Computed values

[transition-state theory on RPBE//r²SCAN+rVV10] β-Si3N4(0001) with 6.0 NH2 and 6.0 NH per nm², etch step (*N)2(*NH)SiF + HF(g) + HF(g) → (*N)2SiF2···*NH2 + HF(g) (HF adding across the Si-N back bond (to *NH), with a second HF as the proton's relay), 1.50 nm² cell (remark: r2SCAN+rVV10 missed its lab check on barriers; a higher saddle may lie on the way; the products lie above the transition state): log10 of the surface reaction rate constant in s⁻¹ at 25 °C, from the adsorbed state = -9.4, log10 of the surface reaction rate constant in s⁻¹ at 250 °C, from the adsorbed state = -0.2, log10 of the surface reaction rate constant in s⁻¹ at 600 °C, from the adsorbed state = 4.7